First-principles data

compound & symmetry & functional & remark & result \\
\hline
GeKNO & Pmmn & HSE06 & without LO-TO splitting & highest optical phonon frequency at Γ 719 cm-1 \\
C$_2$TiV$_2$ & C2/m & vdW-DF-cx & - & average volume per atom 11 Å³/atom \\
Cu$_2$MnS$_4$Zr & Fmm2 & BEEF-vdW & - & formation energy -0.8 eV atom⁻¹ \\
Fe$_2$LaPSi & I4mm & SevenNet-l3i5 (machine-learned potential) & - & lowest optical phonon frequency at Γ (imaginary shown as negative) 121.9 cm-1 \\